* 3C-SiC (F-43m), interstitial P, charge +5, no free-carrier scattering: HSE06 (partly with r²SCAN force constants) + T-matrix and Boltzmann transport (remark: the same calculation in r2SCAN missed its lab check on dopants that give free carriers; the defect's scattering is probably a little low; may not be converged in the phonon mesh; rough, as it's largely extrapolated to long waves) phononic thermal conductivity at 300 K with 1 × 10²¹ defects per cubic centimetre 119 W m⁻¹ K⁻¹